Simulation summary

compound	case	method	remark	Gibbs free energy change at 25 °C from the separated reactants to the second intermediate, with the bond intact and a new non-water ligand on the metal center [kJ mol⁻¹]	relative Gibbs energy of the post-reaction complex (25 °C, separated reactants as zero) [kJ mol⁻¹]
HF-induced splitting of Ga(OH)2(H2O)-PH2 (GaP model cluster) at its Ga–P bond under aqueous conditions	1 further explicit water, etchant at 1 mol/L, a path on which the metal first binds the new group	DLPNO-CCSD(T)/CBS//B3LYP-D4 plus ωB97M-V/SMD solvation	this method missed its lab check; includes the metal's uptake of water; the metal may hold too few waters	-0.4	-12.5